Calculated properties

TaNbMo2 [Cmm2] by MACE-MPA-0 (machine-learned potential) => lowest q = 0 optical phonon frequency ν_opt (minus sign if imaginary) 87.89 cm^-1
YSc2Sb3 [I4/mmm] by SevenNet-0 (machine-learned potential) => lowest q = 0 optical phonon frequency ν_opt (minus sign if imaginary) 36.42 cm^-1
cubic Cs2AgIrCl6 [Fm-3m, #225] by DFT (PBEsol) => lowest q = 0 optical phonon frequency ν_opt (minus sign if imaginary) 50.79 cm^-1
monoclinic ordered Rb0.5K0.5N2 [C2/m, #12] by DFT (PBEsol) => lowest q = 0 optical phonon frequency ν_opt (minus sign if imaginary) 97.04 cm^-1
SrMg5P4 [P-3m1] by MACE-MPA-0 (machine-learned potential) => lowest q = 0 optical phonon frequency ν_opt (minus sign if imaginary) 74.56 cm^-1
Ba2RhNi [R3m] by DFT (PBEsol) => lowest q = 0 optical phonon frequency ν_opt (minus sign if imaginary) 50.96 cm^-1
trigonal KMgSbCl6 [P312, #149] by DFT (PBEsol) => lowest q = 0 optical phonon frequency ν_opt (minus sign if imaginary) 32.15 cm^-1
trigonal Mn3Rh2Pt [P-3m1, #164] by PET-OMat-S (machine-learned potential) => lowest q = 0 optical phonon frequency ν_opt (minus sign if imaginary) 73.92 cm^-1
orthorhombic CaCuP2 [Cmcm, #63] by MACE-MPA-0 (machine-learned potential) => lowest q = 0 optical phonon frequency ν_opt (minus sign if imaginary) -47.03 cm^-1
monoclinic Ta2NiSi2 [C2/m, #12] by MACE-MPA-0 (machine-learned potential) => lowest q = 0 optical phonon frequency ν_opt (minus sign if imaginary) 92.51 cm^-1
trigonal Au3Bi5Sb [P31m, #157] by DFT (PBEsol) => lowest q = 0 optical phonon frequency ν_opt (minus sign if imaginary) 28.33 cm^-1
monoclinic Pt7Cu5 [C2/m, #12] by DFT (PBEsol) => lowest q = 0 optical phonon frequency ν_opt (minus sign if imaginary) 56.34 cm^-1
hexagonal Y2RuFe3 [P63/mmc, #194] by r2SCAN meta-GGA (remark: doubtful) => lowest q = 0 optical phonon frequency ν_opt (minus sign if imaginary) 82.32 cm^-1
tetragonal ordered MgSn0.5Si0.5P2 [I-4, #82] by MACE-MPA-0 (machine-learned potential) => lowest q = 0 optical phonon frequency ν_opt (minus sign if imaginary) 110.9 cm^-1
monoclinic Ba2SrIn2As4 [C2/m, #12] by DFT (PBEsol) => lowest q = 0 optical phonon frequency ν_opt (minus sign if imaginary) 50.37 cm^-1
cubic Cs2AgRhF6 [Fm-3m, #225] by DFT (PBEsol) => lowest q = 0 optical phonon frequency ν_opt (minus sign if imaginary) 67.12 cm^-1
tetragonal Sc5RhIn4 [P4/mmm, #123] by PET-OMat-S (machine-learned potential) => lowest q = 0 optical phonon frequency ν_opt (minus sign if imaginary) 47.40 cm^-1
monoclinic Co2Pt4CuAl [Cm, #8] by DFT (PBEsol) => lowest q = 0 optical phonon frequency ν_opt (minus sign if imaginary) 55.71 cm^-1
tetragonal TiTaCu [P4/nmm, #129] by EAM (force field) => lowest q = 0 optical phonon frequency ν_opt (minus sign if imaginary) 87.88 cm^-1
monoclinic IrPS3Se [C2/m, #12] by rVV10 => lowest q = 0 optical phonon frequency ν_opt (minus sign if imaginary) 88.26 cm^-1
tetragonal Mg4In4Sn [I4/mmm, #139] by MACE-MPA-0 (machine-learned potential) => lowest q = 0 optical phonon frequency ν_opt (minus sign if imaginary) 39.58 cm^-1
Ta2InSe2S2 [Imm2] by PET-OMAD-S (machine-learned potential) => lowest q = 0 optical phonon frequency ν_opt (minus sign if imaginary) 42.76 cm^-1
TiTaIn2 [P4/mmm] by SevenNet-0 (machine-learned potential) => lowest q = 0 optical phonon frequency ν_opt (minus sign if imaginary) 78.40 cm^-1
Pb4CdS3Se2 [I4mm] by DFT (PBEsol) => lowest q = 0 optical phonon frequency ν_opt (minus sign if imaginary) 17.29 cm^-1